First-principles data

NaTiSe2 (space group C2/c)
functional: PET-OMat-S (machine-learned potential)
bulk modulus B_0: 15 GPa